First-principles data

crystal; system; theory; remark; number of the slab's bonds left broken
graphite(0001); one impact of a neutral 14 eV Ar atom, incident at 60° from the normal, on a line that passes 1.38 Å from C at the top and 1.31 Å from C at the top, slab at 0 K; PBEsol molecular dynamics; "not checked against measurements; one trajectory, not a mean"; 0.00
clean W(100) surface; one impact of a neutral 25 eV He atom, incident along the normal, on a line that passes 1.19 Å from W at the top and 1.11 Å from W 1.5 Å below the top, slab at 0 K; r²SCAN molecular dynamics; "not checked against measurements; one trajectory, not a mean"; 0.00
(2×1)-reconstructed silicon (100) surface with one fluorine atom bonded to each dimer atom; one impact of a neutral 25 eV H atom, incident along the normal, on a line that passes 1.31 Å from Si 2.5 Å below the top and 0.63 Å from Si 3.9 Å below the top, slab at 0 K; r²SCAN molecular dynamics; "not checked against measurements; a longer run might end differently; one trajectory, not a mean"; 0.00
bare Pt(111); one impact of a neutral 6.8 eV Xe atom, incident at 45° from the normal, on a line that passes 1.08 Å from Pt at the top and 1.87 Å from Pt at the top, slab at 0 K; r²SCAN molecular dynamics; "not checked against measurements; one trajectory, not a mean"; 0.00